Simulation summary

formula  space group  functional  crystal density [g/cm3]  E$_{coh}$ per atom [eV atom⁻¹]
TlTaN$_{2}$Br$_{6}$  Cm  r2SCAN+rVV10  5.31  3.76